Calculations on GaAlNAs (space group No. 156) (+2.4% [11-20] uniaxial strain) with PBEsol yield an atomic volume of 16.2 Å3/atom.